DFT results

PET-OMat-S (machine-learned potential) gives LaFeSi (space group P4/nmm) an average volume per atom of 20.2 A^3/atom.